DFT results

- interface model of orthorhombic Hf0.5Zr0.5O2(100) on a-Al2O3, Hf atom (bonded to 6 O at 1.97 to 2.44 Å; 1.3 Å into the orthorhombic Hf0.5Zr0.5O2 from the interface) in a stack: HSE06 ΔSCF (remark: atoms' shifts narrowly missed their lab check; one small model of the interface; the alloy is an ordered stand-in; the frozen core made Hf's shifts 21% too large in test molecules) ΔEB(Hf 4f) relative to the average in the orthorhombic Hf0.5Zr0.5O2 interior -0.11 eV